1. α-cristobalite SiO₂(101) with a single-silanol density of 4.9 nm⁻², band of the O-H stretch of weakly hydrogen-bonded OH bonded to Si (2 modes per cell) at the reacting site before the step Zn-O-H* + HfCl4 → Zn-O-HfCl3* + HCl (earlier: ZnMe2 binds at O-H and loses Me as CH4, then H2O replaces the grafted group's Me with OH, releasing CH4), 1.6 nm² cell: PBEsol bond length averaged over the stretching bonds 0.986 angstrom